First-principles data

## c-Si, (In_Si + C_i) complex, charge state -1, Cs symmetry
PBEsol at r²SCAN's lattice results
mean distance from C to 3 Si neighbours (for the defect's C, 64-site cell, one k-point): 1.781 Å